Ca1 Na2 O8 S2 in C2/c, No. 15
functional: r²SCAN
K0: 49 GPa

NaTlS2 in R-3m
functional: r²SCAN
K0: 46 GPa

Hf₂Ru₆B (hafnium ruthenium boride) in Fm3̄m, No. 225
functional: r²SCAN
K0: 259 GPa

La2Y3In4 in P21/c
functional: r²SCAN
K0: 55 GPa

Ca3TlN in Pm-3m
functional: r²SCAN
K0: 53 GPa

Cr₃Co₃B₄ (chromium cobalt boride) in Amm2, No. 38
functional: r²SCAN
K0: 223 GPa

Mg4TiPt5 in P4/mmm
functional: r²SCAN
K0: 143 GPa

V₂F₇ (vanadium fluoride) in C2/c, No. 15
functional: r2SCAN+U
K0: 27 GPa